First-principles data

Within PBEsol, the indium gallium arsenide InGaAs₂ [P3m1, no. 156] ((101̄0) biaxial strain, ε = +1.6%) is found to have a volume of 26.0 Å³ per atom.

Within PBEsol, ZrSi₅Ge₆ [P3m1, no. 156] is found to have a volume of 22.4 Å³ per atom.

Within PBEsol, Y₂AuCd intermetallic [Fm3̄m, no. 225] is found to have a volume of 23.6 Å³ per atom.

the tantalum platinum silicide TaPtSi [Pnma, no. 62] ((001) biaxial strain, ε = +0.75%) was studied in PBEsol, where its volume equals 15.0 Å³ per atom.

Within r²SCAN, AlTaNi₂ intermetallic [P4/mmm, no. 123] is found to have a volume of 12.9 Å³ per atom.

Within MACE-MPA-0 (machine-learned potential), NiCuAl intermetallic [Imma, no. 74] (external pressure of 6 GPa) is found to have a volume of 12.2 Å³ per atom.

RhPd₄Zn₅ intermetallic [P4/mmm, no. 123] was studied in r²SCAN, where its volume equals 13.8 Å³ per atom.

Within PBEsol, the zirconium cobalt germanide ZrCoGe₂ [P4/nmm, no. 129] is found to have a volume of 15.6 Å³ per atom.